First-principles data

Crystal; Symmetry; Case; Functional; Remark; Eem^vert (h⁺ capture, initial q = -1) [eV]; Franck-Condon photoionization energy for hole release from charge 0 [eV]
monoclinic HfO2; P21/c; Bi on Hf's site, net spin 1 μB at charge 0 and 0 μB at charge -1; DFT-HSE06; "one charge is never the lowest (negative U); the host also self-traps holes; such energies were too low in their lab check"; 1.07; 2.91